Formula	System	Method	Remark	IR intensity per cell from the dynamic dipole normal to the surface [km/mol]
α-cristobalite SiO2(101) with 4.9 single silanols per nm²	band of the O-H stretch of hydrogen-bonded OH bonded to Si (one mode per cell) at the reacting site after the step O-H* + HfCl4 → O-HfCl3* + HCl, 1.6 nm² cell	rev-vdW-DF2	not checked against measurements; the product may have lower forms	120